Compound, Space group, Case, Functional, Remark, Surface energy γ [J m⁻²], expt.
ScInN2, No. 59, "(010) surface, film 4.5 angstroms in thickness", DFT (LDA), -, 1.15, -
Mo2As2O, No. 166, "(0001) surface, film 18.9 angstroms in thickness", DFT-PBE, doubtful: it includes the strain energy of another functional's geometry, 0.46, -
MnCo2, P-3m1, "(0001) surface, 17.9 Å film", MEAM (force field), -, 1.79, -
TiVO4, No. 65, "(010) surface, film 9.9 angstroms in thickness", PET-OMat-S (machine-learned potential), -, 0.58, -
W2Ag, Fmmm, "(010) surface, 4.4 Å film", MACE-MPA-0 (machine-learned potential), -, 1.75, -
In2Al3PAs4, Imm2, "(010) surface, 6.2 Å film", DFT-PBE, doubtful: it includes the strain energy of another functional's geometry, 0.71, -
Sb4SeTe5, No. 12, "(010) surface, film 8.5 angstroms in thickness", DFT-PBEsol, -, 0.39, -
C40 TaSi2, P6422, "(0001) surface, 6.6 Å film", PW91, doubtful: it includes the strain energy of another functional's geometry, 2.33, -
GaAlNP, No. 160, "(11-20) surface, film 6.9 angstroms in thickness", DFT (LDA), doubtful: it includes the strain energy of another functional's geometry, 0.70, -
MnAu2, I4/mmm, "(001) surface, 12.9 Å film", DFT-PBEsol, -, 1.63, -
Cs3Rb3Cl3IBr2, Cmm2, "(100) surface, 8.7 Å film", SevenNet-0 (machine-learned potential), -, 0.11, -
GaAl2, No. 12, "(001) surface, film 9.4 angstroms in thickness", PET-OMAD-S (machine-learned potential), -, 0.77, -
PtPdGeSi, No. 11, "(010) surface, film 5.4 angstroms in thickness", RPBE, doubtful: it includes the strain energy of another functional's geometry, 1.14, -
rock-salt TaC, No. 225, "(110) surface, film 12.6 angstroms in thickness", DFT-PBEsol, -, 3.62, TaC (phase not stated): mean surface energy = 1.29 J/m² (1373 K)
NbTaC, No. 156, "(11-20) surface, film 7.8 angstroms in thickness", DFT (LDA), doubtful: it includes the strain energy of another functional's geometry, 3.61, -
CaF2-type AuIn2, -, "(111) surface, film 3.9 angstroms in thickness", DFT (LDA), doubtful: it includes the strain energy of another functional's geometry, 0.64, -
PtCuO2, No. 53, "(110) surface, film 4.9 angstroms in thickness", DFT-PBEsol, -, 1.37, -
E-phase TiNiSi, -, "(100) surface, film 6.1 angstroms in thickness", DFT-PBE, doubtful: it includes the strain energy of another functional's geometry, 2.67, -
Li2ScAg2, C2/m, "(110) surface, 3.5 Å film", DFT-PBE, doubtful: it includes the strain energy of another functional's geometry, 0.89, -
m-HfO2, -, "(010) surface, film 5.2 angstroms in thickness", DFT-PBE, -, 2.40, -
Tl2CO, No. 156, "(11-20) surface, film 5.8 angstroms in thickness", MACE-MPA-0 (machine-learned potential), -, 0.57, -
In2Ga2AlP5, Imm2, "(010) surface, 7.9 Å film", optB88-vdW, doubtful: it includes the strain energy of another functional's geometry, 0.86, -
CoNiCdGe, P4mm, "(110) surface, 8.0 Å film", DFT-PBEsol, -, 1.25, -
Pd2PtCo3O6, No. 12, "(100) surface, film 19.0 angstroms in thickness", DFT (r2SCAN), doubtful: it includes the strain energy of another functional's geometry, 2.66, -
C54 TiSi2, -, "(010) surface, film 8.1 angstroms in thickness", PET-OMAD-S (machine-learned potential), -, 2.20, -
TiMoN2, P-6m2, "(11-20) surface, 5.7 Å film", DFT (LDA), doubtful: it includes the strain energy of another functional's geometry, 3.29, -
GaAlNAs, No. 156, "(11-20) surface, film 5.3 angstroms in thickness", DFT (LDA), doubtful: it includes the strain energy of another functional's geometry, 0.62, -
Nb2CN, No. 187, "(11-20) surface, film 8.9 angstroms in thickness", optB88-vdW, doubtful: it includes the strain energy of another functional's geometry, 3.05, -
Ag3SnP7, No. 11, "(010) surface, film 16.5 angstroms in thickness", DFT (LDA), doubtful: it includes the strain energy of another functional's geometry, 1.12, -
AgCdSb, F-43m, "(110) surface, 4.6 Å film", DFT-PBE, doubtful: it includes the strain energy of another functional's geometry, 0.44, -
baddeleyite-type TaNO, -, "(010) surface, film 7.5 angstroms in thickness", DFT-PBEsol, -, 3.32, -
Ni2MnFe, No. 123, "(110) surface, film 7.4 angstroms in thickness", MEAM (force field), -, 1.93, -